Simulation summary

RPBE//rev-vdW-DF2 predicts that the reaction Rh(C2H4)2(Cp)* → Rh(cyclo[CCHCHCHCH])(C2H4)2* + H* on Rh(100) (remark: this method puts whole depositions too far uphill; an adsorbate's ring lies on the surface, and has nearly left its metal) has a reaction energy (each species adsorbed separately) of -0.64 eV.

RPBE//rev-vdW-DF2 predicts that the reaction Ni(Me-amd)2* → Ni(CH3NC(CH3)NCH2)(Me-amd)* + H* on Al-terminated Ni2Al3(10-11) (Me-amd: N,N'-dimethylacetamidinate) (remark: this method puts whole depositions too far uphill) has a reaction energy (each species adsorbed separately) of -0.49 eV.

RPBE//rev-vdW-DF2 predicts that the reaction MoH(Cp)* → Mo(Cp)* + H* on Mo/Si-terminated tetragonal MoSi2(110) (remark: this method puts whole depositions too far uphill) has a reaction energy (each species adsorbed separately) of 0.62 eV.

rev-vdW-DF2 gives the reaction HfBr4* + Si* → HfBr3* + SiBr* on Si-terminated HfSi(210) (axes b < c < a) (remark: this method puts whole depositions too far uphill) a reaction energy (each species adsorbed separately) of 0.38 eV.

RPBE//r2SCAN+rVV10 gives the reaction Cl* + H* → HCl(g) (recombinative desorption) at two top atoms that face each other across a trough (Si-Cl and Ge-H) on otherwise H-covered Si(110) (1.25 nm² cell) (remark: not checked against measurements) a reaction energy (to the separated products) of 2.29 eV, a reaction energy (to the adsorbed products, before desorption) of 2.32 eV and a desorption energy of the gaseous product of -0.03 eV.

rev-vdW-DF2 gives SiH2I2(ads) → SiH2I(ads) + I(ads) on Si-terminated C54-TiSi2(111), I-precovered at 5.9 nm⁻² (simulation cell of 1.36 nm² in the surface plane) (remark: not checked against measurements; the surface itself rearranges; the layer has a lower arrangement that the search missed) a reaction energy (each species adsorbed separately) of -0.04 eV.

optB88-vdW//rev-vdW-DF2 predicts that the reaction H2O* + O* → 2 OH* on Al/Cu-terminated η2-CuAl(001) (axes b < c < a) (remark: not checked against measurements) has a reaction energy (each species adsorbed separately) of -0.86 eV.

HSE06-D3(BJ)//r2SCAN+rVV10 predicts that the reaction SiH4(g) + H* → SiH3* + H2(g) (exchange with a surface group; the molecule's H atom bonds to the surface group's H atom, and the rest of the molecule stays on the surface) at a surface P atom on H-covered InP(001), 2×2 reconstructed (one hydrogen atom per dimer, 1.39 nm² surface cell) (remark: not checked against measurements) has a reaction energy (from the separated reactants to the separated products) of -0.21 eV, a reaction energy (from the separated reactants to the separated products, at the best site found) of -0.41 eV and a reaction energy (from the separated reactants to the adsorbed products, before desorption) of -0.26 eV.